We ran r2SCAN meta-GGA on NaAlSi6O(CN2)4N6 (P21) and found that its modulus of rigidity (G) is 32 GPa and its Young's modulus E is 82 GPa. When zircon-type ThGeO₄ is calculated with r2SCAN meta-GGA, the formation energy per atom is -3.0 eV per atom. When ZnSiTeO₆ (P4₂nm, no. 102) is calculated with r2SCAN meta-GGA, the high-frequency dielectric constant ε∞ (r2SCAN) is 4.00. We ran r2SCAN+rVV10 on V₂Mo₂O₁₁ (Imm2, no. 44) and found that its bulk modulus B is 65 GPa. When Ba₃Ru₂O₁₀ (P1̄, no. 2) is calculated with r2SCAN meta-GGA, the net magnetization is 0.0 Bohr magnetons per atom. When Sn₃W₂O₉ (P6₃/m, no. 176) is calculated with r2SCAN meta-GGA, the net magnetization is 0.0 Bohr magnetons per atom. When Mn₅FeAs₄(311̄) (C2/m, no. 12) is calculated with r2SCAN meta-GGA, the WF is 4.9 eV. When AgGaTe₂ (I4̄2d, no. 122) (temperature: 600, bands: hse06, carriers: holes, doping: 19) is calculated with derived from AMSET without the carriers' screening of phonons (r2SCAN's bands fitted to HSE06's, with spin-orbit coupling), and from the phonons' Boltzmann equation (r2SCAN+rVV10), the ZT_max (p-type, T = 600 K, κph scaled from 300 K) is 0.84. We ran r2SCAN meta-GGA on the (11-20) surface of AuSi2P3 (P3m1) and found that its surface energy per unit area is 0.6 J/m^2. When Pd₅Cu₂In₂ (P4₂/mnm, no. 136) is calculated with r2SCAN meta-GGA, the modulus of rigidity (G) is 47 GPa and the Young's modulus E is 128 GPa. When ordered NiSb₀.₅As₀.₅ (P6̄m2, no. 187) is calculated with r2SCAN+rVV10, the ρ_calc is 8.42 g/cm3, the energy relative to competing phases is 35 meV/atom, the cohesive energy is 4.18 eV per atom and the electronic DOS g(EF) is 0.41 per eV per atom. Experimentally, DyBi (Fm-3m) has a formation enthalpy of -45 kcal/mol, or -0.976 eV/atom (NaCl type). We ran r2SCAN meta-GGA on DyBi (Fm3̄m, no. 225) and found that its formation energy per atom is -1.1 eV per atom.